Computed values

1. gallium monoarsenide (GaAs) [F-43m, No. 216], Cu on Ga's site at the Ga core of the perfect 60° dislocation, Burgers vector 1/2⟨110⟩, line along ⟨110⟩, glide plane (111), core structure: glide set, with a 5/7 ring and a single period, one defect per 16.0 Å of line: r2SCAN (remark: not checked against measurements) ε(0/-2) − E_VBM,bulk at the core 0.46 eV, (+1/0) transition level above the bulk valence band maximum for the defect in bulk material 0.01 eV, (0/-1) transition level above the bulk valence band maximum for the defect in bulk material 0.12 eV, (-1/-2) transition level above the bulk valence band maximum for the defect in bulk material 0.40 eV